formula	symmetry	system	theory	remark	result
CdMnO2	R-3m	+2.25% biaxial strain in the (0001) plane	revPBE	not the ground state; doubtful	density of states within about 0.2 eV of the Fermi level 0.134 states/eV per atom; spin polarisation near the Fermi level 85.18 %
InBi	Fm-3m	-	r2SCAN	-	density of states within about 0.2 eV of the Fermi level 0.624 states/eV per atom; mean Fermi velocity 10.66 10⁵ m/s
ZrHfSi2	Pmmm	on the lattice of ZrTiSi2	LAK	doubtful	density of states within about 0.2 eV of the Fermi level 0.346 states/eV per atom
RbCo2As2	I4/mmm	-	r2SCAN	-	density of states within about 0.2 eV of the Fermi level 0.443 states/eV per atom
NbWSSe3	P3m1	-	LAK	-	density of states within about 0.2 eV of the Fermi level 0.432 states/eV per atom
RuAl	R-3m	-	PBEsol	-	density of states within about 0.2 eV of the Fermi level 0.734 states/eV per atom; mean Fermi velocity 4.248 10⁵ m/s
Ni2OSe	R-3m	-	PBEsol	-	density of states within about 0.2 eV of the Fermi level 0.755 states/eV per atom; mean Fermi velocity 2.991 10⁵ m/s
CuSc	Cmcm	-	PBE	-	density of states within about 0.2 eV of the Fermi level 0.832 states/eV per atom
RuIrO4	Cmmm	-0.8% biaxial strain in the (010) plane	LDA	-	density of states within about 0.2 eV of the Fermi level 0.444 states/eV per atom; energy relative to the unstrained cell 3.202 meV/atom; mean in-plane stress, positive in tension -6.506 GPa
NiPdSi2	P21	-	r2SCAN	-	density of states within about 0.2 eV of the Fermi level 0.269 states/eV per atom
B2 CuZn	-	-	WC	-	density of states within about 0.2 eV of the Fermi level 0.244 states/eV per atom; mean Fermi velocity 13.52 10⁵ m/s
NbMoSe2Te2	P3m1	-	r2SCAN+rVV10	-	density of states within about 0.2 eV of the Fermi level 0.530 states/eV per atom
MnFeCo3Ni3	P-4m2	-	WC	-	density of states within about 0.2 eV of the Fermi level 1.167 states/eV per atom; spin polarisation near the Fermi level 4.24 %; largest spin moment on one atom 2.604 μB
PbSiGe6	Amm2	-	SCAN	doubtful: the k-mesh, or the interpolation on it, may be too coarse	density of states within about 0.2 eV of the Fermi level 0.068 states/eV per atom
SrPd2As2	I4/mmm	-	WC	-	density of states within about 0.2 eV of the Fermi level 0.399 states/eV per atom
ordered Sn0.625Ge0.375	P-43m	+2.4% biaxial strain in the (001) plane	PBE	-	density of states within about 0.2 eV of the Fermi level 0.093 states/eV per atom; energy relative to the unstrained cell 7.471 meV/atom; mean in-plane stress, positive in tension 1.482 GPa
Y2FeAlO6	Fm-3m	at 10 GPa	LAK	-	density of states within about 0.2 eV of the Fermi level 0.398 states/eV per atom; spin polarisation near the Fermi level -100 %; largest spin moment on one atom 0.881 μB
LaNiGa2	Cmmm	+1.2% uniaxial strain along [010]	PBEsol	-	density of states within about 0.2 eV of the Fermi level 0.711 states/eV per atom
LaAgPb5	P4/mmm	-	PBEsol	-	density of states within about 0.2 eV of the Fermi level 0.455 states/eV per atom
Cr3MnGaSn	P4mm	on the lattice of Cr3MnGaAl	PBE	-	density of states within about 0.2 eV of the Fermi level 0.793 states/eV per atom
ordered PtGe0.5Si0.5	Pmn21	at 20 GPa	PBEsol	-	density of states within about 0.2 eV of the Fermi level 0.215 states/eV per atom
Zr6NiTe2	P-62m	-2.4% biaxial strain in the (10-10) plane	optB88-vdW	-	density of states within about 0.2 eV of the Fermi level 0.619 states/eV per atom
FeB-type TiSi	-	+2% uniaxial strain along [001]	PBEsol	-	density of states within about 0.2 eV of the Fermi level 0.336 states/eV per atom
Ir2NiSi6	I4/mmm	-	LAK	-	density of states within about 0.2 eV of the Fermi level 0.254 states/eV per atom